Relaxed structures from a DFT study of these cases:
- an N vacancy with added H near the interface of Si3N4 on the polar faces of Al0.25Ga0.75N
- an N vacancy near the interface of Si3N4 on the polar faces of Al0.25Ga0.75N

They can include metastable forms and reference structures, such as a clean host or a free molecule. Learned potentials proposed many of the starting structures, and made any amorphous part.

A periodic cell (Al20Ga55H22N145Si50, charge -2), relaxed in r2SCAN:
292
Lattice="11.4786 0 0 -0.4415 11.4701 0 -0.3003 -0.2072 23.7841" pbc="T T T"
H 7.277 10.31 0.008
N 10.192 1.191 0.468
N 0.035 6.624 0.535
N 9.168 4.402 0.672
N 6.983 1.971 0.761
N 3.823 2.707 0.826
N 0.743 3.514 0.831
N 6.083 5.02 0.759
N 2.111 8.89 0.836
N 10.553 9.671 0.814
N 4.295 11.071 0.765
N 1.625 0.405 0.929
N 3.089 5.8 0.922
N 8.296 7.363 0.907
N 5.233 8.035 0.894
N 7.463 10.414 0.994
Ga 8.732 2.489 1.241
Ga 10.131 7.849 1.337
Al 9.244 10.957 1.318
Ga 6.53 0.27 1.417
Ga 3.346 0.884 1.434
Al 0.398 1.669 1.354
Ga 5.682 3.178 1.392
Ga 10.945 4.865 1.402
Ga 7.828 5.565 1.444
Al 4.749 6.261 1.442
Ga 1.78 7.039 1.382
Al 0.826 10.18 1.418
Ga 2.572 4.093 1.455
Ga 6.977 8.623 1.536
Ga 3.889 9.322 1.488
N 8.781 2.502 3.238
N 9.221 10.921 3.229
N 0.349 1.745 3.263
N 5.649 3.308 3.34
N 10.955 4.84 3.307
N 10.087 7.83 3.286
N 0.841 10.064 3.323
N 6.514 0.195 3.355
N 3.475 0.943 3.374
N 2.564 4.05 3.394
N 7.812 5.535 3.356
N 4.806 6.319 3.355
N 1.717 7.101 3.369
N 6.933 8.602 3.436
N 3.88 9.31 3.406
Ga 1.669 0.432 3.934
Ga 10.088 1.228 3.946
Ga 6.986 2.002 3.932
Al 3.026 5.821 3.937
Ga 3.889 2.744 3.989
Ga 0.793 3.509 3.973
Ga 9.191 4.274 3.954
Al 6.071 5.047 3.968
Ga -0.055 6.605 4.017
Ga 8.318 7.331 3.986
Al 5.201 8.068 4.01
Al 2.121 8.846 4.003
Ga 10.53 9.625 3.961
Ga 7.444 10.422 3.973
Ga 4.331 11.133 4.032
N 6.08 5.03 5.838
N 2.975 5.836 5.848
N 1.674 0.44 5.895
N 10.088 1.209 5.886
N 6.974 1.946 5.885
N 3.877 2.737 5.92
N 0.763 3.533 5.917
N 9.247 4.283 5.885
N 8.307 7.341 5.902
N 5.167 8.118 5.874
N 2.146 8.843 5.894
N 10.511 9.609 5.91
N 7.411 10.445 5.908
N -0.062 6.559 5.96
N 4.354 11.117 5.972
Al 6.535 0.2 6.533
Ga 8.749 2.485 6.515
Ga 5.657 3.25 6.536
Ga 2.557 4.044 6.537
Al 10.969 4.795 6.537
Ga 7.854 5.542 6.514
Ga 4.76 6.313 6.525
Al 1.697 7.089 6.51
Ga 6.96 8.624 6.524
Al 3.879 9.352 6.532
Ga 3.438 0.95 6.57
Ga 0.37 1.726 6.572
Ga 10.041 7.84 6.637
Ga 0.807 10.122 6.579
Ga 9.197 10.897 6.562
N 6.517 0.218 8.42
N 8.751 2.467 8.439
N 10.99 4.783 8.418
N 7.803 5.487 8.405
N 1.71 7.096 8.385
N 6.894 8.647 8.42
N 3.897 9.328 8.411
N 3.405 0.99 8.52
N 0.411 1.691 8.531
N 5.607 3.26 8.478
N 2.603 4.002 8.486
N 4.816 6.311 8.467
N 0.82 10.173 8.541
N 9.207 10.898 8.498
N 10 7.86 8.586
Ga 9.189 4.289 9.023
Al 6.096 5.012 9.047
Al 5.213 8.094 9.05
Ga 10.079 1.216 9.123
Ga 6.972 1.99 9.096
Al 3.885 2.746 9.107
Ga 0.83 3.515 9.148
Ga 3.015 5.818 9.105
Ga -0.063 6.606 9.081
Ga 2.143 8.85 9.138
Ga 7.409 10.396 9.088
Ga 4.303 11.127 9.068
Al 1.705 0.441 9.184
Ga 10.521 9.649 9.243
Ga 8.136 7.323 9.387
N 9.247 4.203 10.927
N 6.094 4.941 10.928
N 5.221 8.104 10.919
N 3.895 2.754 11.002
N 3.018 5.84 11.045
N 0.108 6.642 10.969
N 7.418 10.494 11.027
N 4.261 11.062 11.007
N 1.716 0.483 11.107
N 10.089 1.278 11.061
N 7.033 1.985 11.064
N 0.833 3.499 11.137
H 9.25 6.656 11.089
N 2.214 8.822 11.101
N 10.645 9.829 11.248
Ga 7.896 5.634 11.4
Ga 7.228 8.539 11.428
Ga 10.972 4.904 11.494
Ga 4.847 6.29 11.531
Ga 6.464 0.173 11.585
Al 8.796 2.541 11.578
Ga 5.663 3.221 11.625
Ga 10.064 7.992 11.636
Al 3.972 9.271 11.606
Ga 3.493 0.98 11.706
Al 0.36 1.717 11.656
Al 1.735 7.073 11.69
Ga 9.138 11.002 11.73
Ga 2.614 4.07 11.768
Ga 0.988 10.141 11.878
H 0.241 1.542 13.24
H 3.811 1.157 13.305
N 6.083 -0.002 13.421
N 8.935 2.949 13.385
N 10.811 5.218 13.435
N 8.113 5.816 13.386
N 5.03 6.119 13.448
N 7.016 8.308 13.407
N 1.446 7.15 13.572
N 10.065 7.878 13.563
N 4.085 8.704 13.565
N 5.575 3.146 13.73
N 2.964 4.278 13.658
N 9.012 0.015 13.814
H -0.001 4.546 13.834
N 1.616 9.846 13.84
H 6.553 3.386 13.931
Si 9.15 4.594 13.867
Si 8.437 7.445 13.948
H 4.297 9.641 13.945
Si 5.532 7.634 13.999
Si -0.175 6.851 14.109
Si 4.57 4.67 14.194
H 0.442 2.667 14.275
Si 2.418 8.354 14.316
H 9.311 10.98 14.345
Si 5.574 1.34 14.417
Si 6.951 11.187 14.473
Si 8.82 1.729 14.561
N 0.556 3.392 15.002
N 7.237 1.389 15.14
Si 2.179 3.9 15.111
Si 0.906 10.608 15.114
N 1.524 0.813 15.385
N 10.678 10.656 15.538
N 9.2 4.359 15.553
N 3.37 2.737 15.714
N 5.702 7.66 15.734
N 8.473 7.846 15.699
N 4.651 0.457 15.776
N 10.081 1.851 15.774
N 6.597 10.18 15.788
N 4.717 4.836 15.94
N -0.359 6.784 15.876
Si 10.601 3.479 15.993
N 2.82 8.047 16.02
Si -0.107 0.822 16.127
Si 3.025 1.176 16.145
H 9.053 5.16 16.151
N 1.959 5.244 16.257
Si 7.05 8.584 16.272
Si 9.817 7.582 16.725
Si 4.391 7.929 16.735
Si 4.547 3.345 16.827
N 1.295 10.033 16.766
Si 5.272 10.862 16.764
H 6.414 2.049 16.899
Si 3.457 5.394 17.046
Si 0.506 5.746 17.001
Si -0.359 10.207 17.151
Si 2.522 9.162 17.444
N 4.261 9.573 17.395
N 11.056 4.208 17.454
N 5.706 2.365 17.573
H 6.811 6.049 17.681
N 2.598 1.351 17.797
N 10.31 8.916 17.788
N -0.148 0.324 17.863
N 9.402 6.442 17.936
N 4.074 6.699 17.948
N 6.865 0.121 18.029
N 7.091 8.764 17.998
N 3.51 4.006 18.057
H 2.024 0.622 18.191
H 8.767 2.127 18.448
N 0.612 6.736 18.45
Si 7.932 5.995 18.632
Si 7.377 10.355 18.723
Si 2.673 2.738 18.785
Si 10.055 3.883 18.89
Si 5.931 1.278 18.995
N 9.63 2.202 18.984
N 8.349 4.43 19.183
Si 10.567 6.508 19.217
N 2.115 8.842 19.19
Si 10.358 0.684 19.272
N 8.981 10.665 19.361
Si 10.116 9.291 19.485
Si 6.504 8.125 19.558
Si 4.277 6.279 19.666
N 4.982 -0.054 19.805
N 1.29 3.027 19.812
Si 1.608 7.264 19.794
N 10.92 4.97 19.926
N 3.792 2.314 19.994
N 5.427 4.905 20.02
N 2.569 5.858 20.131
N 7.5 6.861 20.092
N 4.899 7.924 20.124
N 6.394 2.481 20.223
N 9.906 7.768 20.169
N 6.639 9.754 20.164
Si 7.107 4.05 20.284
N 2.142 0.316 20.364
N -0.024 9.884 20.447
Si 1.721 10.06 20.427
Si 1.115 4.65 20.461
Si 3.774 0.747 20.644
Si 4.891 3.373 20.608
Si 4.785 9.739 20.646
Si 1.125 1.596 20.899
N 10.985 0.934 20.994
H -0.385 10.698 20.961
Si 8.695 7.371 21.313
N 0.707 7.365 21.421
H 0.166 8.229 21.376
N 3.141 9.875 21.522
Si 7.26 10.092 21.762
N 8.365 0.281 22.008
N 7.347 4.32 22.027
N 0.767 4.824 22.177
N 9.544 6.026 22.21
N 8.206 8.745 22.166
N 4.071 0.94 22.325
N 4.507 3.646 22.266
N 5.531 10.149 22.252
H 7.565 0.819 22.362
Si 9.805 1.252 22.373
N 1.664 2.295 22.387
N 10.104 3.032 22.373
H 5.474 6.138 22.389
Si -0.165 6.239 22.502
Si 8.954 4.401 22.685
Si 5.763 4.747 22.793
Si 4.048 10.824 22.803
Si 3.419 2.41 22.891
Si 0.366 3.345 22.893
H 1.878 8.659 23.599
H 10.2 9.44 23.574
H 7.942 7.312 23.68
H 4.961 7.886 23.658

A periodic cell (Al20Ga55H22N145Si50, charge -1, net moment 1 μB), relaxed in r2SCAN:
292
Lattice="11.4786 0 0 -0.4415 11.4701 0 -0.3003 -0.2072 23.7841" pbc="T T T"
H 7.26 10.327 0.009
N 10.19 1.2 0.47
N 0.035 6.629 0.536
N 9.169 4.409 0.676
N 6.982 1.984 0.771
N 3.826 2.715 0.827
N 0.743 3.521 0.834
N 6.083 5.028 0.761
N 2.109 8.898 0.834
N 10.55 9.679 0.812
N 4.296 11.078 0.764
N 1.623 0.415 0.934
N 3.09 5.806 0.932
N 8.294 7.37 0.908
N 5.231 8.041 0.897
N 7.458 10.425 0.994
Ga 8.732 2.5 1.244
Ga 10.13 7.857 1.331
Al 9.24 10.968 1.311
Ga 6.527 0.282 1.417
Ga 3.347 0.893 1.431
Al 0.395 1.678 1.354
Ga 5.681 3.19 1.397
Ga 10.944 4.872 1.404
Ga 7.828 5.573 1.444
Al 4.751 6.267 1.444
Ga 1.779 7.047 1.378
Al 0.823 10.188 1.411
Ga 2.571 4.098 1.454
Ga 6.975 8.633 1.532
Ga 3.887 9.33 1.483
N 8.777 2.52 3.248
N 9.216 10.937 3.225
N 0.343 1.756 3.266
N 10.948 4.849 3.313
N 10.085 7.842 3.286
N 0.837 10.076 3.32
N 6.509 0.211 3.356
N 3.472 0.956 3.374
N 5.647 3.325 3.35
N 2.559 4.057 3.397
N 7.81 5.549 3.361
N 4.806 6.326 3.361
N 1.714 7.11 3.369
N 6.929 8.615 3.436
N 3.874 9.322 3.403
Ga 1.666 0.444 3.924
Ga 10.082 1.242 3.943
Ga 6.982 2.017 3.932
Al 3.023 5.829 3.928
Ga 10.526 9.641 3.947
Ga 3.887 2.755 3.987
Ga 0.788 3.519 3.97
Ga 9.183 4.293 3.965
Al 6.075 5.061 3.979
Ga -0.058 6.614 4.009
Ga 8.314 7.344 3.98
Al 5.193 8.079 4
Al 2.115 8.857 3.993
Ga 7.439 10.439 3.959
Ga 4.327 11.145 4.025
N 2.971 5.844 5.845
N 1.67 0.456 5.891
N 10.078 1.23 5.889
N 6.969 1.964 5.892
N 3.876 2.752 5.924
N 0.753 3.546 5.919
N 9.227 4.312 5.911
N 6.095 5.05 5.861
N 8.304 7.368 5.904
N 5.153 8.13 5.867
N 2.136 8.854 5.888
N 10.505 9.634 5.899
N 7.403 10.47 5.897
N -0.066 6.568 5.958
N 4.348 11.132 5.97
Al 6.527 0.219 6.525
Ga 8.741 2.505 6.518
Ga 5.653 3.266 6.537
Ga 2.549 4.052 6.528
Al 10.961 4.806 6.536
Ga 7.854 5.587 6.546
Ga 4.753 6.323 6.515
Al 1.693 7.099 6.497
Ga 6.942 8.654 6.485
Al 3.865 9.368 6.515
Ga 9.188 10.916 6.547
Ga 3.433 0.963 6.562
Ga 0.364 1.738 6.564
Ga 10.05 7.864 6.606
Ga 0.801 10.138 6.563
N 6.507 0.237 8.42
N 10.979 4.788 8.425
N 1.704 7.099 8.379
N 6.854 8.684 8.38
N 3.873 9.342 8.398
N 3.398 1.001 8.518
N 0.399 1.697 8.529
N 8.74 2.504 8.451
N 5.613 3.288 8.486
N 2.594 4.004 8.483
N 7.811 5.589 8.48
N 4.805 6.315 8.464
N 0.809 10.184 8.531
N 9.191 10.914 8.491
N 10.015 7.882 8.564
Ga 9.179 4.321 9.041
Al 5.174 8.104 9.01
Ga 10.068 1.231 9.115
Ga 6.965 2.003 9.097
Al 3.883 2.754 9.101
Ga 0.825 3.513 9.142
Al 6.093 5.037 9.06
Ga 3.005 5.816 9.091
Ga -0.062 6.603 9.052
Ga 2.126 8.857 9.123
Ga 7.393 10.419 9.072
Ga 4.291 11.136 9.06
Al 1.697 0.447 9.172
Ga 10.516 9.671 9.218
Ga 8.146 7.451 9.289
N 6.108 4.95 10.945
N 5.16 8.084 10.887
N 3.893 2.745 10.998
N 9.221 4.235 10.951
N 3 5.817 11.034
N 0.107 6.603 10.955
N 7.409 10.423 11.026
N 4.254 11.052 11.001
N 1.692 0.456 11.095
N 10.072 1.262 11.058
N 7.034 1.967 11.067
N 0.823 3.478 11.137
N 2.185 8.808 11.09
N 10.591 9.763 11.235
H 9.148 6.724 11.273
Ga 7.077 8.47 11.349
Ga 10.973 4.865 11.517
Ga 4.811 6.269 11.531
Ga 6.461 0.147 11.585
Al 8.79 2.537 11.584
Ga 5.658 3.204 11.628
Ga 7.87 5.585 11.552
Ga 10.224 7.891 11.634
Al 3.938 9.27 11.598
Ga 3.475 0.964 11.708
Al 0.348 1.694 11.656
Al 1.739 7.053 11.687
Ga 9.115 10.984 11.738
Ga 2.608 4.047 11.774
Ga 0.964 10.125 11.875
H 0.234 1.511 13.239
H 3.737 1.124 13.29
N 7.037 8.249 13.333
N 6.093 0.007 13.423
N 8.956 2.929 13.391
N 5.021 6.108 13.438
N 10.815 5.194 13.452
N 8.094 5.759 13.498
N 10.056 7.834 13.537
N 4.091 8.695 13.545
N 1.44 7.136 13.562
N 5.581 3.134 13.729
N 2.965 4.269 13.655
N 9.025 -0.008 13.807
N 1.61 9.826 13.824
H 6.558 3.384 13.93
H 0.006 4.521 13.854
Si 9.167 4.554 13.925
H 4.3 9.63 13.934
Si 8.437 7.41 13.968
Si 5.541 7.619 13.981
Si -0.172 6.827 14.124
Si 4.57 4.66 14.196
H 0.459 2.641 14.291
Si 2.421 8.34 14.31
H 9.322 10.955 14.344
Si 5.61 1.343 14.441
Si 6.963 11.183 14.473
Si 8.849 1.709 14.569
N 0.57 3.373 15.009
N 7.266 1.38 15.147
Si 2.189 3.891 15.115
Si 0.919 10.592 15.112
N 1.542 0.795 15.38
N 10.692 10.636 15.535
N 9.221 4.311 15.598
N 3.384 2.732 15.71
N 5.72 7.66 15.71
N 8.484 7.856 15.693
N 4.67 0.459 15.775
N 10.106 1.825 15.776
N 6.607 10.172 15.778
N 4.723 4.834 15.935
N -0.358 6.775 15.878
Si 10.631 3.447 16.024
N 2.834 8.035 16.003
Si -0.086 0.798 16.131
Si 3.037 1.171 16.144
H 9.066 5.112 16.195
N 1.964 5.243 16.25
Si 7.06 8.584 16.278
Si 9.821 7.577 16.732
Si 4.406 7.921 16.719
Si 4.555 3.344 16.83
N 1.309 10.013 16.758
Si 5.285 10.857 16.766
H 6.435 2.059 16.913
Si 3.462 5.393 17.043
Si 0.516 5.738 17.009
Si -0.343 10.189 17.152
Si 2.537 9.149 17.445
N 4.273 9.563 17.379
N 11.086 4.197 17.47
N 5.716 2.367 17.576
H 6.822 6.039 17.682
N 2.605 1.351 17.792
N 10.317 8.906 17.789
N -0.129 0.307 17.863
N 9.409 6.432 17.934
N 4.086 6.699 17.939
N 6.869 0.116 18.026
N 7.098 8.76 17.997
N 3.512 4.005 18.052
H 2.037 0.619 18.192
N 0.619 6.735 18.448
H 8.771 2.126 18.467
Si 7.939 5.987 18.638
Si 7.384 10.353 18.726
Si 2.68 2.736 18.786
Si 10.07 3.878 18.903
Si 5.934 1.275 18.999
N 9.648 2.196 18.978
N 8.363 4.423 19.191
Si 10.575 6.506 19.219
N 2.125 8.84 19.188
Si 10.372 0.676 19.272
N 8.989 10.662 19.357
Si 10.122 9.287 19.488
Si 6.51 8.121 19.561
Si 4.287 6.276 19.663
N 4.987 -0.06 19.802
N 1.302 3.026 19.817
Si 1.617 7.263 19.796
N 10.932 4.972 19.932
N 3.809 2.308 19.983
N 5.436 4.901 20.015
N 2.579 5.858 20.127
N 7.507 6.858 20.092
N 4.904 7.921 20.12
N 6.405 2.475 20.227
N 9.911 7.764 20.169
N 6.647 9.75 20.164
Si 7.116 4.044 20.288
N 2.149 0.316 20.362
N -0.016 9.882 20.444
Si 1.729 10.06 20.425
Si 1.128 4.65 20.466
Si 3.781 0.745 20.643
Si 4.901 3.37 20.608
Si 4.79 9.736 20.648
Si 1.132 1.594 20.903
N 10.993 0.932 20.995
H -0.377 10.694 20.962
Si 8.701 7.369 21.316
N 0.714 7.365 21.419
H 0.174 8.229 21.374
N 3.147 9.875 21.522
Si 7.267 10.091 21.764
N 8.371 0.28 22.006
N 7.35 4.32 22.03
N 0.777 4.826 22.18
N 9.549 6.026 22.211
N 8.213 8.743 22.167
H 7.567 0.822 22.345
N 4.077 0.943 22.323
N 4.511 3.648 22.264
N 5.537 10.149 22.253
Si 9.809 1.255 22.372
N 1.669 2.295 22.391
N 10.108 3.034 22.373
H 5.477 6.141 22.386
Si -0.16 6.239 22.502
Si 8.958 4.403 22.687
Si 5.766 4.751 22.793
Si 4.053 10.828 22.802
Si 3.424 2.413 22.892
Si 0.37 3.348 22.895
H 1.877 8.666 23.596
H 10.195 9.447 23.572
H 7.94 7.319 23.681
H 4.959 7.889 23.66

A periodic cell (Al20Ga55H22N145Si50, charge +1, net moment 1 μB), relaxed in r2SCAN:
292
Lattice="11.4786 0 0 -0.4415 11.4701 0 -0.3003 -0.2072 23.7841" pbc="T T T"
H 7.261 10.326 0.016
N 10.188 1.2 0.474
N 0.033 6.631 0.539
N 9.168 4.407 0.68
N 6.982 1.983 0.783
N 3.825 2.716 0.831
N 0.74 3.522 0.838
N 6.082 5.029 0.765
N 2.114 8.901 0.834
N 10.552 9.682 0.817
N 4.297 11.08 0.773
N 1.625 0.418 0.944
N 8.296 7.372 0.916
N 5.235 8.044 0.904
N 3.092 5.808 0.951
N 7.459 10.425 1.002
Ga 8.734 2.499 1.234
Ga 10.131 7.859 1.324
Al 9.24 10.97 1.306
Ga 6.526 0.28 1.416
Ga 3.35 0.895 1.427
Al 0.394 1.68 1.35
Ga 5.679 3.192 1.391
Ga 2.569 4.096 1.447
Ga 10.944 4.874 1.396
Ga 7.828 5.573 1.439
Al 4.756 6.272 1.443
Ga 1.78 7.052 1.367
Al 0.828 10.19 1.406
Ga 6.978 8.635 1.532
Ga 3.891 9.332 1.484
N 8.781 2.52 3.248
N 9.217 10.941 3.229
N 0.346 1.76 3.268
N 10.954 4.851 3.311
N 10.091 7.847 3.291
N 0.847 10.081 3.321
N 6.516 0.209 3.366
N 3.479 0.959 3.375
N 5.651 3.327 3.352
N 2.563 4.058 3.396
N 7.816 5.553 3.367
N 4.814 6.334 3.369
N 1.719 7.118 3.368
N 6.938 8.618 3.445
N 3.883 9.325 3.412
Ga 1.673 0.451 3.907
Ga 10.087 1.247 3.932
Ga 6.988 2.018 3.916
Ga 9.192 4.289 3.941
Al 3.026 5.832 3.905
Ga 10.535 9.653 3.923
Ga 3.89 2.758 3.973
Ga 0.794 3.522 3.958
Al 6.077 5.061 3.964
Ga -0.046 6.614 3.986
Ga 8.321 7.349 3.965
Al 5.204 8.087 3.998
Al 2.124 8.861 3.985
Ga 7.445 10.44 3.955
Ga 4.33 11.149 4.019
N 2.975 5.849 5.834
N 1.681 0.468 5.887
N 10.086 1.234 5.888
N 6.978 1.962 5.89
N 3.881 2.758 5.918
N 0.761 3.552 5.918
N 9.239 4.308 5.899
N 6.097 5.053 5.857
N -0.052 6.567 5.949
N 8.322 7.371 5.917
N 5.179 8.146 5.881
N 2.149 8.858 5.891
N 10.522 9.655 5.887
N 7.411 10.461 5.915
N 4.353 11.138 5.974
Al 6.531 0.219 6.511
Ga 0.373 1.745 6.549
Ga 8.749 2.504 6.501
Ga 5.656 3.258 6.511
Ga 2.557 4.055 6.512
Al 10.969 4.805 6.519
Ga 7.866 5.563 6.475
Ga 4.747 6.333 6.479
Al 1.706 7.103 6.479
Ga 10.099 7.881 6.524
Ga 6.958 8.656 6.48
Al 3.876 9.379 6.507
Ga 0.822 10.155 6.534
Ga 9.198 10.928 6.53
Ga 3.442 0.974 6.552
N 6.521 0.212 8.415
N 8.746 2.514 8.445
N 10.974 4.797 8.423
N 7.822 5.581 8.44
N 4.79 6.341 8.429
N 1.702 7.106 8.376
N 3.903 9.342 8.402
N 3.415 1.014 8.52
N 0.405 1.708 8.525
N 5.628 3.292 8.467
N 2.602 4.01 8.481
N 10.072 7.918 8.512
N 6.928 8.635 8.456
N 0.832 10.199 8.516
N 9.198 10.927 8.489
Ga 8.281 7.373 8.938
Ga 9.181 4.315 9.037
Al 6.071 5.062 8.977
Ga -0.052 6.6 9.01
Al 5.189 8.097 9.001
Ga 10.075 1.251 9.106
Ga 6.969 1.996 9.068
Al 3.902 2.768 9.103
Ga 0.834 3.52 9.13
Ga 3.003 5.818 9.069
Ga 2.139 8.867 9.098
Ga 7.416 10.432 9.069
Ga 4.296 11.145 9.056
Al 1.711 0.467 9.155
Ga 10.549 9.722 9.172
N 6.01 5.089 10.819
H 8.268 7.605 10.79
N -0.034 6.643 10.944
N 5.196 8.1 10.896
N 7.043 1.922 11.025
N 3.925 2.772 11.008
N 9.179 4.303 10.956
N 2.931 5.841 11.023
N 7.439 10.393 11.041
N 4.25 11.048 11
N 1.686 0.468 11.076
N 10.064 1.29 11.053
N 0.809 3.501 11.133
N 2.167 8.807 11.074
N 10.562 9.794 11.202
Ga 10.941 4.855 11.536
Ga 4.73 6.287 11.543
Ga 6.443 0.162 11.592
Al 8.769 2.554 11.596
Ga 5.713 3.224 11.65
Ga 6.901 8.649 11.564
Al 3.91 9.281 11.6
Ga 3.476 0.987 11.713
Al 0.346 1.71 11.654
Al 1.679 7.067 11.673
Ga 10.343 7.995 11.687
Ga 2.606 4.047 11.785
Ga 9.119 11.046 11.783
Ga 7.58 5.046 11.863
Ga 0.994 10.166 11.877
H 0.243 1.475 13.229
H 3.64 1.082 13.286
N 6.103 0.007 13.431
N 9.024 2.918 13.405
N 5.025 6.063 13.432
N 6.991 8.218 13.388
N 10.823 5.191 13.466
N 8.13 5.756 13.529
N 1.391 7.156 13.538
N 10.001 7.805 13.49
N 4.069 8.668 13.539
N 2.937 4.272 13.66
N 9.041 -0.029 13.805
N 5.538 3.079 13.807
N 1.587 9.83 13.81
H 0.02 4.52 13.876
H 4.287 9.595 13.945
H 6.517 3.343 13.969
Si 9.204 4.537 13.975
Si 8.405 7.4 14.002
Si 5.487 7.572 14.03
Si -0.191 6.813 14.14
Si 4.543 4.619 14.221
H 0.444 2.623 14.308
Si 2.393 8.339 14.315
H 9.338 10.945 14.363
Si 5.623 1.332 14.492
Si 6.97 11.181 14.492
Si 8.871 1.702 14.587
N 0.547 3.37 15.007
Si 2.166 3.884 15.129
Si 0.906 10.592 15.115
N 7.292 1.368 15.156
N 1.532 0.79 15.386
N 10.68 10.627 15.536
N 9.216 4.294 15.634
N 3.356 2.733 15.721
N 5.702 7.641 15.734
N 8.471 7.861 15.696
N 4.663 0.451 15.784
N 10.109 1.809 15.8
N 6.59 10.159 15.777
N 4.697 4.835 15.945
N -0.387 6.783 15.873
N 2.818 8.03 15.991
Si 10.632 3.428 16.056
Si -0.086 0.784 16.156
Si 3.026 1.17 16.155
H 9.055 5.084 16.245
N 1.94 5.248 16.243
Si 7.04 8.58 16.298
Si 4.38 7.91 16.737
N 1.294 9.995 16.747
Si 4.535 3.342 16.844
Si 9.801 7.578 16.755
Si 5.271 10.847 16.784
H 6.435 2.076 16.937
Si 0.498 5.738 17.02
Si 3.432 5.388 17.055
Si -0.355 10.175 17.159
N 4.254 9.552 17.38
N 11.086 4.197 17.485
Si 2.519 9.145 17.46
N 5.697 2.365 17.584
H 6.811 6.027 17.691
N 2.595 1.341 17.799
N 10.297 8.902 17.796
N -0.131 0.29 17.874
N 9.395 6.42 17.938
N 4.052 6.696 17.947
N 6.851 0.108 18.029
N 7.085 8.754 18.006
N 3.485 4.001 18.057
H 2.051 0.6 18.215
N 0.603 6.741 18.445
H 8.751 2.126 18.508
Si 7.925 5.976 18.652
Si 7.371 10.35 18.738
Si 2.665 2.727 18.798
Si 10.065 3.873 18.924
Si 5.913 1.269 19.011
N 9.651 2.191 18.978
N 8.357 4.415 19.201
Si 10.564 6.503 19.229
N 2.108 8.839 19.192
Si 10.365 0.669 19.284
N 8.976 10.659 19.361
Si 10.107 9.286 19.502
Si 6.498 8.114 19.576
Si 4.273 6.269 19.676
N 4.974 -0.071 19.807
N 1.292 3.02 19.827
Si 1.603 7.261 19.802
N 10.928 4.973 19.94
N 3.808 2.297 19.981
N 5.424 4.895 20.015
N 2.563 5.853 20.13
N 7.496 6.851 20.101
N 4.89 7.914 20.124
N 6.398 2.467 20.233
N 9.895 7.76 20.172
N 6.637 9.743 20.173
Si 7.109 4.034 20.298
N 2.138 0.312 20.368
Si 1.716 10.057 20.438
Si 1.125 4.647 20.476
N -0.03 9.878 20.454
Si 4.892 3.365 20.612
Si 3.771 0.736 20.651
Si 4.778 9.728 20.659
Si 1.123 1.588 20.914
N 10.984 0.925 21.003
H -0.39 10.69 20.973
Si 8.691 7.364 21.326
N 0.702 7.363 21.418
H 0.163 8.229 21.376
N 3.135 9.871 21.531
Si 7.258 10.086 21.773
N 8.363 0.276 22.011
N 7.343 4.317 22.036
N 0.773 4.825 22.188
N 9.543 6.024 22.218
N 8.204 8.739 22.177
H 7.555 0.824 22.332
N 4.069 0.939 22.329
N 4.503 3.646 22.267
N 5.528 10.142 22.261
Si 9.8 1.252 22.373
N 1.662 2.291 22.399
N 10.101 3.032 22.376
H 5.465 6.141 22.389
Si -0.167 6.238 22.502
Si 8.952 4.401 22.688
Si 5.758 4.751 22.794
Si 4.046 10.825 22.808
Si 3.418 2.411 22.895
Si 0.363 3.346 22.897
H 1.888 8.674 23.596
H 10.199 9.45 23.576
H 7.939 7.324 23.689
H 4.965 7.895 23.667
